Computed values

[ωB97M-V//ωB97X-D3(BJ)] the gas-phase dissociation Zn(NEt2)⁺ → Zn + NEt2⁺ (rearranged) (remark: not checked against measurements; the ion is at best metastable): dissociation energy at 0 K = -1.62 eV